Computed values

DFT-r2SCAN run on Cu3Ge2Sb [P63/mmc], (10-12) surface finished: surface energy = 0.7 J/m²
r²SCAN+rVV10 run on LiVCl6 (lithium vanadium chloride) [R-3], (0001) slab (remark: perhaps lowered by a distortion) finished: surface energy = 0.4 J/m²
DFT-r2SCAN run on Cs2NaLiHfO4 [P-1], (10-1) surface finished: surface energy = 0.3 J/m²
DFT-r2SCAN run on PbCd2TiO6 (lead cadmium titanium oxide) [R3], (10-17) slab finished: surface energy = 0.9 J/m²
DFT-r2SCAN run on Pd3Si2 (palladium silicide) [P2_1/m], (112) slab finished: surface energy = 1.3 J/m²
DFT-r2SCAN run on In16O17 (indium oxide) [I-4m2], (001) slab (remark: may be polar) finished: surface energy = 1.2 J/m²
DFT-r2SCAN run on Cu2CdSiTeSe3 [Cm], (111) surface finished: surface energy = 0.4 J/m²
r²SCAN+rVV10 run on (100)-oriented Cs3SbTe4 surface [Pnma] finished: surface energy = 0.3 J/m²
DFT-r2SCAN run on (001)-oriented BaBi3O4SeI surface [Pm] finished: surface energy = 0.3 J/m²
DFT-PBEsol run on (01-18)-oriented Ta3CN surface [R3m] finished: surface energy = 2.3 J/m²
DFT-r2SCAN run on ZrBeSi [P63/mmc], (11-24) surface finished: surface energy = 2.2 J/m²
DFT-r2SCAN run on TaMo4N3 (tantalum molybdenum nitride) [P-6m2], (10-11) slab finished: surface energy = 3.0 J/m²
r²SCAN+rVV10 run on (0001)-oriented Al2SbTe surface [P-3m1] finished: surface energy = 0.1 J/m²
r²SCAN+U run on (12-1)-oriented nickel dichromate surface [P2_1] finished: surface energy = 0.3 J/m²
DFT-r2SCAN run on (001)-oriented intermetallic ScAg3 surface [I4/mmm] finished: surface energy = 1.3 J/m²
DFT-r2SCAN run on (11-20)-oriented intermetallic MnNi4Ga2Al surface [R-3m] finished: surface energy = 1.6 J/m²
r²SCAN+rVV10 run on (01-1)-oriented Tl2PdAs4Se6S2 surface [P-1] finished: surface energy = 0.3 J/m²
r²SCAN+rVV10 run on (021)-oriented Hg4SiSe6 surface [C222] finished: surface energy = 0.3 J/m²
r²SCAN+rVV10 run on Bi2O3 [C2/c], (20-3) surface finished: surface energy = 0.4 J/m²
DFT-r2SCAN run on Ba7HfZr6O21 [R-3], (40-41) surface finished: surface energy = 1.4 J/m²
DFT-r2SCAN run on Ti3SnO7 (titanium tin oxide) [P2_1/m], (010) slab finished: surface energy = 0.7 J/m²
r²SCAN+rVV10 run on PbBi2O4 (lead bismuth oxide) [R-3m], (11-20) slab (remark: perhaps lowered by a distortion) finished: surface energy = 0.2 J/m²
DFT-r2SCAN run on Ba6CeO8 (barium cerium oxide) [Fm-3m], (111) slab finished: surface energy = 0.7 J/m²
DFT-r2SCAN run on (011)-oriented intermetallic TbReCo surface [Imma] finished: surface energy = 2.3 J/m²
r²SCAN+rVV10 run on CaY4BiSe4 (calcium yttrium bismuth selenide) [I4/m], (310) slab finished: surface energy = 0.7 J/m²
r²SCAN+rVV10 run on (011)-oriented HBO surface [Pmmn] finished: surface energy = 0.1 J/m²
DFT-PBEsol run on (0001)-oriented MgSi9C9 surface [P3m1] (remark: may be polar) finished: surface energy = 3.2 J/m²
r²SCAN+rVV10 run on PF3 [P63mc], (21-31) surface finished: surface energy = 0.1 J/m²
DFT-PBEsol run on (01-12)-oriented HfZrOsPdSb2 surface [R3m] (remark: may be polar) finished: surface energy = 1.7 J/m²
DFT-r2SCAN run on (101)-oriented GeSi surface [P2_1] finished: surface energy = 1.4 J/m²
r²SCAN+rVV10 run on MgGaSbSe [Pmn21], (100) surface finished: surface energy = 0.7 J/m²
DFT-r2SCAN run on (110)-oriented Li3B3Te2O12 surface [Ia-3d] (remark: may be polar) finished: surface energy = 1.1 J/m²